Q: What does PBEsol at r²SCAN's lattice give for interstitial H in hexagonal La2O3 (P-3m1) (charge +1, Cs symmetry, local vibrational mode: the 2nd highest of 3, a bend or wag of H across its bond to O) (remark: the structure may be metastable in r2SCAN)?
A: The harmonic frequency ω is 1172 cm⁻¹.

Task: estimate the harmonic transition-state theory on r²SCAN+rVV10//rev-vdW-DF2 result for CH3CH(CH3)NH2(a) → CH3C(CH3)NH2(a) + H(a) on the Rh(111) facet (remark: the same calculation in rev-vdW-DF2 missed its lab check on barriers; the slab's lower magnetic state isn't used).
Answer: 200 °C forward rate constant, log10(k/s⁻¹) 6.0, 300 °C forward rate constant, log10(k/s⁻¹) 7.2, 400 °C forward rate constant, log10(k/s⁻¹) 8.0, 300 °C reverse rate constant per site at unit coverages, log10(k/s⁻¹) 4.7 and log10 γ at 300 °C, γ = reaction probability per gas-surface collision 0.0

Q: What does LAK on r²SCAN geometries give for an O atom (bonded to 1 In, 2 Ga and 1 Zn at 1.94 to 2.36 Å) in amorphous multicomponent oxide with In, Ga and Zn cations in a mole ratio of 2:2:1 (defect-free, quenched sample 4) (remark: such values missed their lab check; a learned potential made the glass)?
A: The nuclear quadrupole coupling constant C_Q of ¹⁷O is 3.57 MHz.

Q: What does RPBE ΔSCF on r²SCAN+rVV10 geometries give for a C atom (in C14H17Ru; bonded to 3 C and Ru; one of 2 alike) of the adsorbed product of the step Ru(EtCp)2 → C14H17Ru* + H* (Ru(EtCp)2 dissociates at a C-H bond of an ethyl's CH3) on Ru(0001) surface with a 1/4 ML p(2×2) oxygen adlayer in hcp hollow sites (coverage 0.99 per nm²) (remark: its lab check passed, but had no case like this; the product may have lower forms; the hole is probably overscreened in this small cell)?
A: The C 1s binding energy (referenced to the Fermi level, calibrated to one measured line) is 284.79 eV.

Task: estimate the r²SCAN+rVV10 result for one CH4 molecule in amorphous Si4O5N2 (at one cell's bottleneck, in a ring of 6 Si, 1 N and 5 O atoms, centred 2.07 Å from the nearest atom of the undisturbed glass, closest contact H to O 1.82 Å, at the transition state) (remark: a learned potential made the glass).
Answer: harmonic vibrational frequency of the guest's 13th highest mode with the glass atoms frozen 480 cm⁻¹ and harmonic vibrational frequency of the guest's 14th highest mode with the glass atoms frozen 310 cm⁻¹

Q: What does PBEsol ΔSCF on r²SCAN geometries give for a Si atom (bonded to 3 O at 1.62 to 1.67 Å and 1 Si at 2.49 Å; 1.3 Å from the defect's centre; 2.9 Å into the amorphous SiO2 from the electrode's outer plane) at an O vacancy (3.8 Å into the amorphous SiO2 from the electrode's outer plane) in a stack of amorphous SiO2 between Ru(0001) electrodes with 1.1 more O per nm² (remark: atoms' shifts narrowly missed their lab check; one small model of the interface; the shift's zero is unsure by a few tenths of an eV; the frozen core made Si's shifts 12% too large in test molecules)?
A: The Si 2p binding energy minus its average over sites 3 to 5.5 Å from the metal in amorphous SiO2 without the defect is -1.88 eV, the Si 2p ΔBE, initial-state part (ref. mean line 3–5.5 Å from the metal in defect-free a-SiO2) is -0.62 eV and the final-state contribution to the Si 2p core-level shift relative to the average line 3 to 5.5 Å from the metal in defect-free amorphous SiO2 is -1.26 eV.

Q: What does r²SCAN+rVV10//rev-vdW-DF2 give for AlClI(a) → AlCl(a) + I(a) on IrAl(110)-Al/Ir (remark: the same calculation in rev-vdW-DF2 missed its lab check; DFT didn't follow the whole path)?
A: The intrinsic activation energy of the surface step, from the adsorbed reactant is 0.10 eV.

Q: What does DD-r²SCAN give for Se on C's site in 4H-SiC (P63mc) (in its lowest form at each charge) (remark: not checked against measurements)?
A: The relaxation volume in charge state +2 with the Fermi level at the valence band maximum is 13.0 Å³, the trace of the relaxation volume tensor for q = +2, EF at the CBM is 14.0 Å³, the strain derivative of the defect formation energy, dE_f/dε, for biaxial tension in the (001) plane, q = +2, EF at the VBM is -423 meV/% and the linear coefficient of E_f(ε) for uniaxial stress in the [100] direction, ε > 0 in tension, charge state +2, εF at the VBM is -169 meV/%.

Q: What does optB88-vdW//rev-vdW-DF2 give for AlI(ads) on (Al,Ni)-terminated NiAl(110) with I preadsorbed at 3.2 nm⁻² (0.94 nm² cell) (remark: the same calculation in rev-vdW-DF2 missed its lab check on clean surfaces)?
A: The adsorption energy (negative values indicate binding) is -2.57 eV and the adsorption energy difference from the bare surface (positive if weaker) is -0.22 eV.

Task: estimate the rev-vdW-DF2 result for SiC adsorbed on Ni-terminated δ-Ni2Si(100) (axes b < a < c) (remark: the surface itself rearranges).
Answer: net adsorbate charge (Bader partitioning of the electron density) -0.67 e, work-function difference between the surface with and without the adsorbate, one adsorbate per 1.05 nm² 0.05 eV and largest harmonic frequency of the adsorbed species 625 cm⁻¹

Q: What does ωB97M-V//ωB97X-D3(BJ) give for the gas-phase dissociative electron attachment e⁻ + CH2NHMe → CH3NHCH + H⁻ (parent molecule: methylaminomethyl radical) (remark: not checked against measurements)?
A: The thermochemical threshold at 0 K is 2.20 eV.

Q: What does r²SCAN+rVV10 give for one Mn atom on free-standing graphene with a divacancy whose 4 rim atoms each carry one H (where it lands)?
A: The q_Bader(Mn) is 0.65 e, the μ_Mn (Hirshfeld) is 5.45 μ_B, the total magnetization is 5 μ_B and the d_min(Mn–C) is 2.32 angstrom.

Task: estimate the HSE06 on r²SCAN geometries result for an O atom (bonded to 2 In and 2 Ga; to 1 In and 2 Ga without the defect; 3.86 Å from the defect) at an O vacancy holding one H (charge +1; as H on metal; the missing O was bonded to 3 Ga; nearest metals Ga at 2.0 Å, Ga at 2.2 Å, Ga at 2.7 Å, Ga at 3.0 Å and Ga at 3.3 Å) in amorphous indium gallium oxide with an atomic In:Ga ratio of 1:5 (remark: such values missed their lab check; a learned potential made the glass; includes a lasting rearrangement of the glass; the sign means little, as η is near 1).
Answer: nuclear quadrupole coupling constant C_Q of ¹⁷O 2.07 MHz

Q: What does scalar-relativistic r²SCAN give for the isolated neutral B–Co diatomic system (lowest electronic state found, relative to the separate atoms) (remark: not checked against measurements; r2SCAN's free Co atom has a configuration that isn't the lowest in CCSD(T))?
A: The potential energy of interaction with the atoms 1.2 Å apart is 1.998 eV, the potential energy of interaction with the atoms 1.3 Å apart is -0.562 eV and the potential energy of interaction with the atoms 1.4 Å apart is -2.159 eV.

Task: estimate the scalar-relativistic LDA result for the isolated neutral Be–Cd diatomic system (lowest electronic state found, relative to the separate atoms) (remark: not checked against measurements).
Answer: potential energy of interaction with the atoms 0.4 Å apart 773.3 eV, potential energy of interaction with the atoms 0.45 Å apart 563.9 eV, potential energy of interaction with the atoms 0.5 Å apart 423.3 eV, potential energy of interaction with the atoms 0.6 Å apart 252.6 eV, potential energy of interaction with the atoms 0.7 Å apart 154.3 eV and potential energy of interaction with the atoms 0.8 Å apart 94.10 eV

Task: estimate the a collision-limit estimate on ωB97M(2)//PBE0-D3(BJ) result for the gas-phase reaction Nb(NtBu)I3 → Nb(NtBu)I2 + I (remark: not checked against measurements).
Answer: upper limit of log10 k∞ (k∞ in s⁻¹) at 200 °C -16.3, upper limit of log10 k∞ (k∞ in s⁻¹) at 300 °C -10.2 and upper limit of log10 k∞ (k∞ in s⁻¹) at 400 °C -6.0

Q: What does ωB97M-V//ωB97X-D3(BJ) give for the gas-phase dissociation Si(OMe)2(OtBu)⁺ → Si(OMe)2 + OtBu⁺ (rearranged) (remark: not checked against measurements)?
A: The dissociation energy D_0 is 2.85 eV.

Task: estimate the r²SCAN-D4//ωB97X-D3(BJ) result for NbF5 + SiH(CH3)3 → NbHF4 + SiF(CH3)3 (gas-phase ligand exchange) (remark: not checked against measurements).
Answer: activation enthalpy at 298 K relative to the separated reactants on the singlet surface 48.3 kJ mol⁻¹

Task: estimate the B2GP-PLYP-D3(BJ)//ωB97X-D3(BJ) result for the gas-phase ion-pair formation e⁻ + BCl2(SMe) → BCl(SMe)⁺ + Cl⁻ + e⁻ (remark: not checked against measurements).
Answer: thermochemical threshold at 0 K 8.30 eV

Q: What does r²SCAN give for iridium at an interstitial site in monoclinic HfO2 (net spin 2 μB at charge +5 and 1 μB at charge +4) (remark: an unsure charge correction; one charge would lose its carrier to a band; from an extrapolated curve; such values missed their lab check)?
A: The lattice relaxation energy in charge state +5, starting from the relaxed structure of charge state +4 is 0.65 eV and the electron–phonon coupling strength (Huang–Rhys factor) in charge state +5, from the geometry of charge state +4 is 17.

Q: What does GGA-PBEsol give for NiSi (Pnma) (MnP-type structure, axes b < a < c, in shear on (010) along [100], other stresses relaxed) (remark: not well converged with the k-mesh, so an early peak may not be real)?
A: The τ_true(γ = 14.9%) is 15.1 GPa, the τ_true(γ = 15.8%) is 14.9 GPa, the τ_true(γ = 16.2%) is 7.61 GPa, the τ_true(γ = 16.6%) is 5.73 GPa and the τ_true(γ = 17.5%) is 4.52 GPa.

Task: estimate the r²SCAN ΔSCF result for a germanium substitutional on aluminum paired with a missing nitrogen atom in 2H-AlN (charge +2, atom: Ge with 3 N at 1.92 to 1.93 Å, part of the defect) (remark: such values missed their lab check).
Answer: Ge 2p core-level binding energy shift relative to substitutional Ge on the Al site in charge state +1 -0.23 eV, initial-state component of the Ge 2p XPS chemical shift, referenced to germanium substituting for aluminum in the +1 charge state 0.18 eV and final-state component of the Ge 2p CLS (vs. Ge_Al with q = +1) -0.41 eV

Q: What does LAK on r²SCAN geometries give for a Ga atom (with a share of the trapped electrons; neighbours O at 1.84, 1.90 and 1.99 Å; nearest metal In at 2.82 Å; 1.6 Å from the defect) at an O vacancy holding one H (charge -1; as H on metal; the missing O was bonded to 4 In; nearest metals Ga at 1.6 Å, In at 2.2 Å, In at 2.3 Å, In at 2.6 Å and In at 3.7 Å) in amorphous In-Ga oxide (In:Ga = 3:1) (remark: such values missed their lab check; a learned potential made the glass; it may ionize in a larger cell; metals trap two of the electrons, and in HSE06 such forms are almost never as stable as charge +1; the sign means little, as η is near 1)?
A: The ⁷¹Ga NMR quadrupolar coupling parameter C_Q is 26.0 MHz and the asymmetry ηQ of the quadrupole coupling tensor is 0.92.

Task: estimate the r²SCAN result for polar orthorhombic (Pca21) ZrO2 with La on 12.5% of the cation sites and Ta on 12.5% of the cation sites (stress-free, one quasi-random Zr24La4Ta4O64 cell, uniform polarization reversal with the polar and spacer layers swapping roles) (remark: the same calculation in r2SCAN+rVV10 missed its lab check; the polar phase is strongly distorted; real films switch at far lower fields).
Answer: intrinsic coercive field from the maximum slope of the switching path, forward 3.4 MV/cm and Ec (intrinsic, max. path slope, backward) 4.1 MV/cm